| compound | system | method | remark | base-10 logarithm of the forward reaction rate constant in s⁻¹ at 200 °C | base-10 logarithm of the forward reaction rate constant in s⁻¹ at 300 °C | base-10 logarithm of the forward reaction rate constant in s⁻¹ at 400 °C | log10(k_rev/s⁻¹) at 300 °C, per site at unit coverages |
|---|---|---|---|---|---|---|---|
| CH₃OH* → CH₂OH* + H* on Ru(10-15) precovered with 1.2 dmpd nm⁻² | 1.69 nm² cell, dmpd: 2,4-dimethylpentadienyl | harmonic transition-state theory on r2SCAN+rVV10//rev-vdW-DF2 | the same calculation in rev-vdW-DF2 missed its lab check on clean surfaces' barriers | 7.4 | 8.1 | 8.7 | 4.6 |